Relaxed structures from a DFT study of Ta on Ga's site in GaAlSb2 (P-4m2)

They can include metastable forms and reference structures, such as a clean host or a free molecule. Learned potentials proposed many of the starting structures, and made any amorphous part.

A periodic cell (Al12Ga11Sb24Ta, charge +2), relaxed in r2SCAN+rVV10 with forces of up to 0.13 eV/Å left:
48
Lattice="-4.3383 -8.6766 -6.1288 4.3383 -8.6766 6.1288 -8.6766 4.3383 6.1288" pbc="T T T"
Ta -4.353 -8.66 -6.075
Al -6.539 -6.52 -3.042
Sb -2.186 -13.009 -1.523
Sb -6.493 -8.684 -1.518
Sb -2.177 -8.672 -1.514
Sb -6.512 -4.34 -1.538
Sb -2.196 -4.324 -1.514
Ga -4.348 -12.999 0
Ga -4.339 -8.679 0.013
Ga -4.36 -4.361 0.014
Ga -8.623 -4.355 0.058
Sb 0.012 -15.069 1.53
Sb -4.334 -10.851 1.521
Sb -0.008 -10.816 1.53
Sb -8.672 -6.538 1.525
Sb -4.337 -6.519 1.519
Sb -0.002 -6.523 1.527
Sb -8.664 -2.16 1.517
Sb -4.346 -2.186 1.516
Sb -0.007 -2.247 1.519
Al -6.513 -10.812 3.029
Al -2.177 -10.853 3.062
Al -10.813 -6.497 3.084
Al -6.498 -6.502 3.056
Al -2.174 -6.498 3.056
Al -10.798 -2.167 3.089
Al -6.504 -2.19 3.064
Al -2.216 -2.174 3.095
Sb -6.504 -13.022 4.611
Sb -6.468 -8.672 4.583
Sb -2.175 -8.676 4.57
Sb 2.125 -8.675 4.612
Sb -6.506 -4.349 4.601
Sb -2.165 -4.348 4.6
Sb -6.48 -0.012 4.583
Ga -8.654 -8.575 6.044
Ga -8.66 -0.081 6.049
Ga -4.318 -8.676 6.125
Ga -8.667 -4.33 6.11
Ga -4.335 -4.34 6.111
Ga -4.329 -0.011 6.122
Ga -0.087 -8.679 6.181
Sb -4.335 -6.504 7.628
Sb -0.001 -6.487 7.646
Sb -4.336 -2.184 7.63
Al -2.178 -6.55 9.159
Al -6.492 -6.543 9.156
Al -6.492 -2.123 9.164

A periodic cell (Al12Ga11Sb24Ta, atomic moments summing to 1.3 μB), relaxed in r2SCAN+rVV10 with forces of up to 0.14 eV/Å left:
48
Lattice="-4.3383 -8.6766 -6.1288 4.3383 -8.6766 6.1288 -8.6766 4.3383 6.1288" pbc="T T T"
Ta -4.342 -8.672 -6.105
Al -6.523 -6.494 -3.041
Sb -2.173 -13.029 -1.526
Sb -6.502 -8.677 -1.526
Sb -2.16 -8.669 -1.537
Sb -6.496 -4.33 -1.515
Sb -2.159 -4.317 -1.518
Ga -4.325 -8.672 -0.012
Ga -8.65 -4.337 0.011
Ga -4.326 -4.334 0.006
Sb -4.323 -10.839 1.502
Sb -0.009 -10.84 1.507
Sb -8.673 -6.512 1.521
Sb -4.334 -6.509 1.514
Sb -0.006 -6.517 1.508
Sb -8.674 -2.164 1.518
Sb -4.339 -2.168 1.524
Sb 0.007 -15.101 1.577
Sb 0 -2.245 1.574
Al -6.492 -10.834 3.033
Al -2.169 -10.852 3.062
Al -10.827 -6.52 3.084
Al -6.504 -6.507 3.059
Al -2.169 -6.509 3.061
Al -6.508 -2.171 3.061
Al -2.187 -2.189 3.093
Al -10.82 -2.142 3.084
Sb -6.453 -13.015 4.56
Sb -6.509 -8.679 4.585
Sb -2.187 -8.682 4.589
Sb 2.105 -8.682 4.566
Sb -2.186 -4.357 4.616
Sb -6.511 -4.341 4.595
Sb -6.498 0 4.589
Ga -8.677 -8.652 6.105
Ga -4.347 -8.68 6.117
Ga -0.04 -8.682 6.133
Ga -8.677 -4.338 6.121
Ga -4.352 -4.347 6.137
Ga -0.004 -4.336 6.123
Ga -8.664 -0.024 6.113
Ga -4.335 0.001 6.123
Sb -4.344 -6.519 7.643
Sb 0.007 -6.509 7.637
Sb -4.34 -2.17 7.64
Al -6.521 -6.524 9.165
Al -2.16 -6.522 9.167
Al -6.517 -2.157 9.168

A periodic cell (Al12Ga11Sb24Ta, charge -2, atomic moments summing to 1.2 μB), relaxed in r2SCAN+rVV10 with forces of up to 0.16 eV/Å left:
48
Lattice="-4.3383 -8.6766 -6.1288 4.3383 -8.6766 6.1288 -8.6766 4.3383 6.1288" pbc="T T T"
Al -2.23 -10.857 -3.118
Al -2.232 -6.466 -3.108
Al -6.541 -6.362 -2.994
Sb -2.224 -13.04 -1.604
Sb -6.509 -8.668 -1.598
Sb -2.216 -8.667 -1.591
Sb -2.231 -4.293 -1.578
Sb -6.533 -4.236 -1.452
Ga -0.064 -4.317 -0.053
Ga -4.371 -8.686 -0.016
Ga -0.055 -8.682 -0.03
Ga -8.743 -4.294 0.004
Ga -4.346 -4.309 0.04
Ga -2.858 -0.009 0.896
Sb -0.095 -10.886 1.434
Sb -0.095 -6.481 1.441
Sb -0.092 -15.136 1.52
Sb -4.326 -10.865 1.5
Sb -8.716 -6.506 1.48
Sb -4.328 -6.514 1.518
Sb -0.094 -2.189 1.516
Sb -8.729 -2.112 1.494
Sb -4.329 -2.174 1.571
Al -6.513 -10.871 3.026
Al -6.533 -6.515 3.024
Al -6.542 -2.153 3.035
Al -2.191 -10.733 3.118
Al -2.187 -6.654 3.133
Al -2.202 -2.306 3.147
Sb 1.805 -8.668 4.266
Sb -6.615 -13.008 4.62
Sb -6.534 -8.692 4.55
Sb -6.551 -4.339 4.57
Sb -6.542 0.02 4.568
Sb -2.189 -4.452 4.652
Sb -1.913 -8.703 4.783
Ga -8.728 -8.693 6.049
Ga -4.266 -8.691 5.956
Ta 3.941 -8.661 6.036
Ga -4.385 -4.381 6.126
Ga 0.003 -4.39 6.143
Ga -4.335 0.008 6.059
Sb -4.359 -6.579 7.592
Sb -4.339 -2.158 7.579
Sb 0.014 -6.52 7.679
Al -6.562 -6.545 9.043
Al -6.552 -2.127 9.032
Al -2.188 -6.482 9.165

A periodic cell (Al12Ga11Sb24Ta, charge -4), relaxed in r2SCAN+rVV10 with forces of up to 0.15 eV/Å left:
48
Lattice="-4.3383 -8.6766 -6.1288 4.3383 -8.6766 6.1288 -8.6766 4.3383 6.1288" pbc="T T T"
Al -2.351 -10.812 -3.234
Al -2.362 -6.536 -3.213
Al -6.427 -6.389 -3.056
Sb -2.203 -12.97 -1.656
Sb -6.536 -8.66 -1.6
Sb -2.204 -8.678 -1.603
Sb -2.268 -4.386 -1.606
Sb -6.577 -4.261 -1.493
Ga -8.887 -4.31 -0.116
Ga -0.097 -12.901 0.035
Ga -4.367 -8.67 -0.047
Ga -4.382 -4.297 0.026
Ga -0.092 -8.699 0.122
Ga -0.154 -4.461 0.061
Sb -0.148 -15.284 1.25
Sb -0.173 -2.074 1.262
Sb -8.754 -6.479 1.446
Sb -4.232 -10.851 1.47
Sb -4.327 -6.509 1.519
Sb -8.785 -2.168 1.477
Sb 0.184 -6.528 1.644
Sb 0.222 -10.856 1.659
Sb -4.373 -2.218 1.663
Al -6.443 -10.879 2.957
Al -2.06 -10.775 3.048
Al -6.557 -6.507 3.011
Al -2.101 -6.623 3.062
Al -2.123 -2.27 3.091
Al -6.625 -2.166 3.068
Sb 1.176 -8.655 3.992
Sb -6.602 -8.697 4.531
Sb -6.821 -12.989 4.552
Sb -2.159 -4.427 4.614
Sb -6.615 -4.349 4.596
Sb -6.649 0.034 4.566
Sb -2.045 -8.707 4.736
Ta 3.378 -8.681 5.489
Ga -4.367 -8.713 5.99
Ga -4.407 0.04 6.021
Ga -4.376 -4.351 6.085
Ga 0.046 -4.384 6.108
Ga 1.163 -8.686 6.854
Sb -4.299 -2.13 7.543
Sb -4.357 -6.551 7.557
Sb 0.035 -6.455 7.746
Al -2.205 -6.456 9.139
Al -5.593 -6.372 9.917
Al -5.507 -2.308 9.938

A periodic cell (Al12Ga11Sb24Ta, charge -3, atomic moments summing to 0.5 μB), relaxed in r2SCAN+rVV10 with forces of up to 0.19 eV/Å left:
48
Lattice="-4.3383 -8.6766 -6.1288 4.3383 -8.6766 6.1288 -8.6766 4.3383 6.1288" pbc="T T T"
Al -2.331 -10.784 -3.223
Al -2.363 -6.573 -3.206
Al -6.435 -6.395 -3.058
Sb -2.177 -12.921 -1.611
Sb -6.494 -8.663 -1.598
Sb -2.164 -8.682 -1.553
Sb -2.236 -4.443 -1.565
Sb -6.583 -4.275 -1.485
Ga -8.893 -4.317 -0.094
Ga -4.285 -13.061 -0.007
Ga -0.035 -12.937 0.03
Ga -4.341 -8.679 -0.021
Ga -4.381 -4.322 0.022
Ga -0.022 -8.702 0.144
Ga -0.075 -4.413 0.065
Sb -0.164 -15.311 1.241
Sb -0.155 -2.022 1.251
Sb -4.224 -10.863 1.491
Sb -8.735 -6.482 1.456
Sb -4.304 -6.514 1.531
Sb -8.788 -2.165 1.482
Sb 0.231 -10.887 1.691
Sb 0.217 -6.504 1.673
Sb -4.363 -2.245 1.661
Al -6.438 -10.876 2.964
Al -6.536 -6.5 3.013
Al -2.064 -10.779 3.085
Al -2.09 -6.613 3.089
Al -2.108 -2.265 3.081
Al -6.619 -2.165 3.061
Sb 1.072 -8.623 3.976
Sb -6.574 -8.692 4.523
Sb -6.843 -12.985 4.566
Sb -2.144 -4.412 4.624
Sb -6.583 -4.344 4.594
Sb -6.599 0.033 4.557
Sb -2.055 -8.701 4.763
Ta 3.344 -8.672 5.414
Ga -4.378 -8.701 6.013
Ga -4.367 0.048 6.018
Ga -4.365 -4.335 6.088
Ga 1.149 -8.721 6.848
Sb -4.273 -2.119 7.542
Sb -4.352 -6.537 7.571
Sb 0.035 -6.471 7.738
Al -2.203 -6.461 9.138
Al -5.907 -6.401 9.736
Al -5.743 -2.279 9.775

A periodic cell (Al12Ga11Sb24Ta, charge -3, atomic moments summing to 1.6 μB), relaxed in r2SCAN+rVV10 with forces of up to 0.20 eV/Å left:
48
Lattice="-4.3383 -8.6766 -6.1288 4.3383 -8.6766 6.1288 -8.6766 4.3383 6.1288" pbc="T T T"
Al -2.219 -10.871 -3.097
Al -2.226 -6.45 -3.094
Al -6.532 -6.355 -3.015
Sb -2.217 -13.064 -1.599
Sb -6.524 -8.663 -1.611
Sb -2.195 -8.665 -1.597
Sb -2.216 -4.271 -1.576
Sb -6.534 -4.243 -1.455
Ga -0.051 -13.072 -0.062
Ga -4.366 -8.673 -0.04
Ga -0.057 -8.685 -0.017
Ga -8.782 -4.305 -0.039
Ga -4.339 -4.299 0.027
Ga -0.059 -4.276 -0.029
Ga -2.865 -0.007 0.944
Sb -0.094 -10.904 1.426
Sb -0.086 -6.466 1.425
Sb -0.065 -15.186 1.523
Sb -4.335 -10.849 1.497
Sb -8.722 -6.501 1.476
Sb -4.332 -6.507 1.509
Sb -8.739 -2.136 1.489
Sb -0.059 -2.143 1.529
Sb -4.35 -2.182 1.579
Al -6.525 -10.891 3.021
Al -6.543 -6.523 3.012
Al -6.562 -2.161 3.04
Al -2.184 -10.745 3.112
Al -2.175 -6.637 3.118
Al -2.195 -2.292 3.122
Sb 1.694 -8.662 4.262
Sb -6.538 -8.699 4.542
Sb -6.692 -13.002 4.64
Sb -6.564 -4.351 4.567
Sb -2.182 -4.435 4.644
Sb -6.554 0.021 4.563
Sb -1.902 -8.696 4.769
Ga -4.267 -8.707 5.953
Ta 3.881 -8.667 5.992
Ga -4.384 -4.38 6.112
Ga 0.007 -4.385 6.148
Ga -4.344 0.014 6.053
Sb -4.372 -6.574 7.584
Sb -4.346 -2.162 7.566
Sb -0.009 -6.506 7.697
Al -6.57 -6.517 9.048
Al -6.553 -2.15 9.032
Al -2.213 -6.458 9.175

A periodic cell (Al12Ga11Sb24Ta, charge -1, atomic moments summing to 0.6 μB), relaxed in r2SCAN+rVV10 with forces of up to 0.16 eV/Å left:
48
Lattice="-4.3383 -8.6766 -6.1288 4.3383 -8.6766 6.1288 -8.6766 4.3383 6.1288" pbc="T T T"
Al -2.246 -10.853 -3.14
Al -2.245 -6.476 -3.133
Al -6.59 -6.343 -2.993
Sb -2.234 -13.013 -1.595
Sb -6.517 -8.668 -1.627
Sb -2.243 -8.67 -1.61
Sb -2.262 -4.324 -1.581
Sb -6.546 -4.236 -1.446
Ga -0.068 -8.68 -0.077
Ga -4.395 -8.689 -0.028
Ga -8.723 -4.307 0.033
Ga -4.363 -4.327 0.037
Ga -2.849 -0.012 0.958
Sb -0.133 -10.86 1.422
Sb -0.129 -6.5 1.424
Sb -0.135 -15.035 1.519
Sb -4.375 -10.861 1.515
Sb -8.713 -6.517 1.496
Sb -4.353 -6.525 1.51
Sb -0.135 -2.276 1.511
Sb -4.345 -2.182 1.55
Sb -8.715 -2.128 1.512
Al -6.535 -6.518 3.03
Al -6.535 -2.159 3.047
Al -6.545 -10.882 3.069
Al -2.226 -10.748 3.107
Al -2.214 -6.629 3.119
Al -2.246 -2.324 3.151
Sb 2.192 -8.657 4.183
Sb -6.445 -8.685 4.562
Sb -6.549 -4.344 4.571
Sb -6.521 0.007 4.58
Sb -6.62 -13.016 4.705
Sb -1.845 -8.696 4.722
Sb -2.204 -4.449 4.67
Ga -4.17 -8.696 6
Ga -8.684 -8.641 5.986
Ga -8.74 -0.028 6.016
Ta 3.956 -8.65 6.148
Ga -4.396 -4.373 6.14
Ga -4.313 0.016 6.066
Ga -0.008 -4.375 6.157
Sb -4.359 -6.569 7.607
Sb -4.345 -2.151 7.589
Sb -0.028 -6.515 7.678
Al -6.604 -6.618 8.999
Al -6.593 -2.041 8.983
Al -2.208 -6.477 9.209

A periodic cell (Al12Ga11Sb24Ta, charge -1, atomic moments summing to 1.7 μB), relaxed in r2SCAN+rVV10 with forces of up to 0.12 eV/Å left:
48
Lattice="-4.3383 -8.6766 -6.1288 4.3383 -8.6766 6.1288 -8.6766 4.3383 6.1288" pbc="T T T"
Al -2.164 -10.872 -3.029
Al -6.533 -6.473 -3.019
Al -2.163 -6.461 -3.026
Sb -2.16 -13.053 -1.53
Sb -6.507 -8.668 -1.525
Sb -2.157 -8.666 -1.538
Sb -6.513 -4.302 -1.492
Sb -2.157 -4.298 -1.508
Ga 0 -13.033 0.007
Ga -4.324 -8.666 -0.014
Ga -0.004 -8.676 -0.006
Ta -12.943 -4.335 0.037
Ga -8.685 -4.323 0.008
Ga -4.326 -4.316 0.016
Ga 0.011 -4.322 0.016
Sb -4.321 -10.843 1.48
Sb -0.009 -10.846 1.495
Sb -8.689 -6.506 1.522
Sb -4.341 -6.504 1.513
Sb -0.015 -6.513 1.497
Sb -8.695 -2.158 1.53
Sb -4.336 -2.15 1.524
Sb -0.015 -15.134 1.62
Sb -0.02 -2.214 1.616
Al -6.489 -10.83 3.006
Al 2.149 -10.846 3.036
Al 2.15 -6.525 3.036
Al -2.171 -10.845 3.055
Al -6.514 -6.514 3.058
Al -2.175 -6.517 3.06
Al -6.512 -2.16 3.055
Al -2.197 -2.191 3.112
Sb -6.439 -13.014 4.493
Sb -6.518 -8.689 4.582
Sb -2.171 -8.685 4.588
Sb 2.194 -8.69 4.572
Sb -2.193 -4.37 4.622
Sb -6.515 -4.338 4.588
Sb -6.509 0.011 4.588
Ga -4.346 -8.69 6.103
Ga 0.026 -8.689 6.084
Ga -4.357 -4.361 6.136
Ga 0.004 -4.36 6.12
Ga -4.341 0.004 6.122
Sb -4.356 -6.534 7.638
Sb 0.021 -6.534 7.625
Sb -4.351 -2.173 7.631
Al -2.154 -6.526 9.138

A periodic cell (Al12Ga11Sb24Ta, charge +1, atomic moments summing to 0.7 μB), relaxed in r2SCAN+rVV10 with forces of up to 0.15 eV/Å left:
48
Lattice="-4.3383 -8.6766 -6.1288 4.3383 -8.6766 6.1288 -8.6766 4.3383 6.1288" pbc="T T T"
Ta -4.347 -8.667 -6.108
Al -6.521 -6.51 -3.052
Sb -2.179 -13.015 -1.541
Sb -6.487 -8.684 -1.531
Sb -2.168 -8.672 -1.533
Sb -6.481 -4.337 -1.538
Sb -2.164 -4.325 -1.541
Ga -4.339 -13.006 -0.008
Ga -8.66 -8.684 -0.01
Ga -4.328 -8.678 0
Ga -8.613 -4.344 0.021
Ga -4.323 -4.346 -0.007
Sb 0.013 -15.084 1.525
Sb -4.324 -10.849 1.514
Sb -0.003 -10.824 1.512
Sb -8.66 -6.522 1.513
Sb -4.326 -6.51 1.507
Sb -0.001 -6.529 1.509
Sb 0.008 -2.258 1.512
Sb -8.658 -2.164 1.511
Sb -4.335 -2.18 1.51
Al -6.502 -10.824 3.034
Al -6.491 -6.504 3.049
Al -2.165 -10.849 3.06
Al -10.814 -6.502 3.066
Al -2.167 -6.507 3.053
Al -10.805 -2.164 3.068
Al -6.495 -2.182 3.056
Al -2.19 -2.176 3.075
Sb -6.45 -13.019 4.603
Sb -6.492 -8.672 4.581
Sb -2.188 -8.678 4.579
Sb 2.094 -8.68 4.595
Sb -6.503 -4.345 4.59
Sb -2.163 -4.347 4.593
Sb -6.477 -0.009 4.579
Ga -4.337 -8.677 6.117
Ga -8.671 -8.609 6.069
Ga -8.668 -4.338 6.107
Ga -4.333 -4.34 6.11
Ga -8.656 -0.066 6.069
Ga -0.07 -8.68 6.152
Sb -4.33 -6.504 7.626
Sb 0.005 -6.496 7.642
Sb -4.331 -2.181 7.632
Al -6.497 -6.528 9.151
Al -2.167 -6.533 9.164
Al -6.501 -2.144 9.16

A periodic cell (Al24Ga23Sb48Ta, atomic moments summing to 1.2 μB), relaxed in r2SCAN+rVV10 with forces of up to 0.15 eV/Å left:
96
Lattice="8.6766 0 -12.2576 4.3383 13.0149 -6.1288 8.6766 4.3383 12.2576" pbc="T T T"
Al 10.845 6.508 -15.322
Al 10.831 10.832 -15.303
Sb 10.837 8.669 -13.767
Sb 10.851 13.016 -13.782
Sb 15.179 13.015 -13.79
Ga 13.015 8.676 -12.254
Ga 13.018 13.015 -12.258
Sb 8.676 2.222 -10.709
Sb 8.676 6.528 -10.734
Sb 13.015 6.512 -10.731
Sb 8.682 10.851 -10.748
Sb 13.018 10.851 -10.733
Sb 17.349 15.177 -10.747
Al 6.497 2.181 -9.177
Al 10.854 2.189 -9.176
Al 6.51 6.509 -9.192
Al 10.845 6.509 -9.194
Al 6.522 10.837 -9.21
Al 15.19 10.847 -9.195
Al 10.845 10.851 -9.199
Al 15.186 15.182 -9.196
Sb 6.51 8.682 -7.652
Sb 10.842 8.684 -7.658
Sb 15.188 8.681 -7.652
Sb 6.555 13.017 -7.681
Sb 10.867 13.018 -7.651
Sb 15.194 13.017 -7.652
Sb 6.499 4.347 -7.643
Sb 10.861 4.355 -7.632
Ga 4.345 0.002 -6.132
Ga 8.677 4.342 -6.129
Ga 13.026 4.348 -6.115
Ga 4.34 8.647 -6.132
Ga 8.678 8.676 -6.13
Ga 13.014 8.685 -6.14
Ga 8.704 13.018 -6.124
Ga 13.029 13.017 -6.128
Ga 17.36 13.013 -6.129
Sb 4.346 2.175 -4.614
Sb 8.678 2.175 -4.607
Sb 4.334 6.493 -4.601
Sb 8.677 6.513 -4.602
Sb 13.013 6.531 -4.608
Sb 4.336 10.792 -4.571
Sb 8.677 10.847 -4.605
Sb 17.354 10.848 -4.605
Sb 13.019 10.851 -4.607
Sb 13.019 15.188 -4.602
Sb 17.354 15.184 -4.607
Al 2.18 2.181 -3.081
Al 6.509 2.167 -3.066
Al 6.506 6.51 -3.064
Al 10.847 6.51 -3.062
Al 15.178 6.517 -3.077
Al 10.849 10.842 -3.067
Al 15.186 10.844 -3.064
Al 15.188 15.182 -3.063
Al 6.519 10.827 -3.049
Sb 2.171 4.341 -1.526
Sb 6.501 4.339 -1.527
Sb 10.819 4.339 -1.525
Sb 15.128 4.338 -1.549
Sb 6.52 8.67 -1.502
Sb 10.849 8.678 -1.517
Sb 15.185 8.677 -1.524
Sb 10.848 13.014 -1.524
Sb 15.181 13.016 -1.523
Ga 4.338 4.341 -0.001
Ga 8.662 4.338 0.005
Ga 12.978 4.338 0.003
Ga 8.687 8.668 0.014
Ga 13.019 8.677 0.002
Ga 17.356 8.712 -0.011
Ga 8.672 13.008 -0.012
Ga 13.016 13.016 0.001
Ga 17.348 13.02 0
Sb 4.336 2.179 1.526
Sb 8.681 6.504 1.536
Sb 13.015 6.513 1.524
Sb 8.683 10.851 1.522
Sb 13.017 10.851 1.525
Sb 13.017 15.188 1.524
Al 10.835 15.172 3.047
Al 6.509 2.169 3.063
Al 6.507 6.507 3.068
Al 10.852 6.504 3.07
Al 10.849 10.845 3.065
Sb 6.51 4.339 4.609
Sb 10.85 4.337 4.61
Sb 10.847 8.678 4.606
Sb 10.848 13.017 4.604
Ga 8.68 4.337 6.129
Ga 8.68 8.675 6.13
Ga 13.012 8.675 6.131
Ta 13.015 17.348 6.123
Sb 8.678 6.509 7.652

A periodic cell (Al24Ga23Sb48Ta, charge +2), relaxed in r2SCAN+rVV10:
96
Lattice="8.6766 0 -12.2576 4.3383 13.0149 -6.1288 8.6766 4.3383 12.2576" pbc="T T T"
Sb 10.856 8.671 -13.775
Sb 10.855 13.017 -13.764
Sb 15.183 13.019 -13.762
Ga 13.021 8.68 -12.248
Ga 13.02 13.012 -12.235
Sb 8.679 2.22 -10.737
Sb 8.685 6.526 -10.725
Sb 13.023 6.511 -10.736
Sb 8.69 10.849 -10.737
Sb 13.018 10.842 -10.73
Sb 17.345 15.192 -10.743
Al 10.893 2.167 -9.162
Al 10.861 6.51 -9.196
Al 10.854 10.836 -9.191
Al 15.187 10.842 -9.196
Al 15.184 15.175 -9.194
Sb 6.518 4.344 -7.651
Sb 10.844 4.346 -7.653
Sb 6.532 8.663 -7.658
Sb 10.856 8.672 -7.652
Sb 15.186 8.678 -7.659
Sb 6.551 13.013 -7.667
Sb 10.859 13.014 -7.669
Sb 15.171 13.009 -7.661
Ga 8.683 4.333 -6.123
Ga 13.029 4.336 -6.144
Ga 8.696 8.663 -6.13
Ga 13.027 8.679 -6.135
Ga 8.755 13.017 -6.077
Ga 13.017 13.013 -6.123
Ga 17.328 13 -6.137
Sb 4.351 2.164 -4.61
Sb 8.679 2.17 -4.604
Sb 4.347 6.489 -4.602
Sb 8.682 6.502 -4.609
Sb 13.004 6.501 -4.62
Sb 4.337 10.798 -4.6
Sb 8.684 10.828 -4.608
Sb 13.01 10.843 -4.615
Sb 17.347 10.842 -4.613
Sb 13.012 15.183 -4.613
Sb 17.339 15.163 -4.61
Al 6.514 2.177 -3.063
Al 6.521 6.51 -3.068
Al 10.847 6.516 -3.067
Al 15.186 6.552 -3.108
Al 10.855 10.848 -3.062
Al 15.177 10.858 -3.08
Al 19.515 10.858 -3.083
Al 10.858 15.184 -3.061
Al 15.169 15.185 -3.063
Al 6.552 10.852 -3.031
Al 19.472 15.188 -3.034
Sb 6.519 4.344 -1.53
Sb 10.827 4.338 -1.544
Sb 15.141 4.342 -1.532
Sb 2.196 4.353 -1.533
Sb 6.502 8.67 -1.522
Sb 10.84 8.68 -1.53
Sb 15.162 8.688 -1.535
Sb 10.844 13.016 -1.529
Sb 15.18 13.016 -1.529
Ga 17.354 8.767 -0.07
Ga 8.675 4.34 0.008
Ga 12.929 4.336 0.048
Ga 4.362 4.355 -0.005
Ga 8.68 8.681 -0.007
Ga 12.999 8.691 -0.007
Ga 8.692 13.011 0.005
Ga 13.012 13.008 -0.013
Ga 17.346 13.024 -0.016
Sb 4.35 2.191 1.52
Sb 8.672 6.513 1.511
Sb 13.005 6.526 1.517
Sb 8.671 10.843 1.516
Sb 13.009 10.85 1.516
Sb 13.013 15.188 1.496
Al 10.839 10.837 3.048
Al 15.177 10.836 3.048
Al 10.85 15.141 3.026
Al 15.178 15.135 3.023
Al 6.514 6.514 3.059
Al 10.832 6.512 3.059
Al 15.14 6.503 3.091
Sb 6.512 4.344 4.59
Sb 10.847 4.343 4.593
Sb 10.844 8.678 4.596
Sb 10.819 13.005 4.597
Ga 8.678 4.341 6.105
Ga 13.005 4.338 6.122
Ga 8.676 8.686 6.111
Ga 13.006 8.666 6.113
Ga 13.012 12.935 6.064
Sb 8.677 6.508 7.626
Al 10.84 6.554 9.153
Ta 8.676 4.337 12.253

A periodic cell (Al24Ga23Sb48Ta, atomic moments summing to 1.3 μB), relaxed in r2SCAN+rVV10 with forces of up to 0.10 eV/Å left:
96
Lattice="8.6766 0 -12.2576 4.3383 13.0149 -6.1288 8.6766 4.3383 12.2576" pbc="T T T"
Sb 10.845 8.666 -13.769
Sb 10.848 13.016 -13.78
Sb 15.185 13.016 -13.785
Ga 8.677 8.678 -12.258
Ga 13.019 8.675 -12.25
Ga 8.681 13.015 -12.259
Ga 13.019 13.013 -12.259
Ta 8.671 0.005 -12.247
Sb 8.679 2.243 -10.691
Sb 8.677 6.529 -10.722
Sb 13.018 6.506 -10.732
Sb 8.69 10.844 -10.744
Sb 13.019 10.847 -10.733
Sb 17.34 15.175 -10.75
Al 10.866 2.188 -9.172
Al 10.851 6.516 -9.19
Al 15.189 10.849 -9.195
Al 10.851 10.851 -9.194
Sb 6.512 8.676 -7.652
Sb 10.846 8.685 -7.654
Sb 15.188 8.681 -7.655
Sb 6.57 13.017 -7.691
Sb 10.87 13.019 -7.654
Sb 15.194 13.016 -7.653
Sb 6.508 4.351 -7.643
Sb 10.854 4.354 -7.641
Ga 4.341 4.337 -6.13
Ga 8.681 4.34 -6.124
Ga 13.021 4.344 -6.121
Ga 4.34 8.64 -6.132
Ga 8.681 8.678 -6.128
Ga 13.017 8.687 -6.14
Ga 8.715 13.018 -6.123
Ga 13.031 13.019 -6.128
Ga 17.358 13.013 -6.129
Sb 4.352 2.173 -4.616
Sb 8.68 2.167 -4.609
Sb 4.341 6.489 -4.598
Sb 8.676 6.511 -4.605
Sb 13.004 6.523 -4.617
Sb 4.338 10.779 -4.562
Sb 8.684 10.844 -4.604
Sb 13.016 10.849 -4.61
Sb 17.349 10.846 -4.607
Sb 13.013 15.185 -4.603
Sb 17.347 15.18 -4.603
Al 2.183 2.188 -3.086
Al 6.514 2.173 -3.065
Al 10.845 2.169 -3.064
Al 6.511 6.509 -3.06
Al 10.843 6.516 -3.063
Al 15.171 6.53 -3.084
Al 10.851 10.845 -3.064
Al 15.181 10.85 -3.066
Al 19.519 10.848 -3.067
Al 15.181 15.185 -3.062
Al 6.527 10.831 -3.045
Al 19.503 15.171 -3.043
Sb 15.114 4.34 -1.565
Sb 2.172 4.344 -1.527
Sb 6.504 4.339 -1.522
Sb 10.819 4.343 -1.53
Sb 6.516 8.668 -1.508
Sb 10.846 8.679 -1.518
Sb 15.183 8.685 -1.523
Sb 10.848 13.015 -1.527
Sb 15.184 13.016 -1.523
Ga 4.338 4.34 0
Ga 8.664 4.337 0.005
Ga 12.97 4.336 0.004
Ga 8.682 8.671 0.012
Ga 13.016 8.678 0.003
Ga 17.356 8.722 -0.006
Ga 8.676 13.008 -0.011
Ga 13.014 13.013 -0.002
Sb 4.345 2.175 1.525
Sb 8.676 6.503 1.53
Sb 13.009 6.508 1.524
Sb 8.679 10.846 1.521
Sb 13.014 10.848 1.523
Sb 13.013 15.181 1.52
Al 10.829 15.167 3.042
Al 15.197 15.169 3.043
Al 6.509 2.174 3.07
Al 6.508 6.51 3.069
Al 10.845 6.508 3.069
Al 15.166 6.522 3.083
Al 10.845 10.845 3.063
Al 15.181 10.849 3.065
Sb 6.511 4.343 4.61
Sb 10.851 4.34 4.607
Sb 10.847 8.678 4.607
Sb 10.847 13.011 4.604
Ga 8.682 4.336 6.129
Ga 8.678 8.676 6.129
Sb 8.676 6.507 7.65
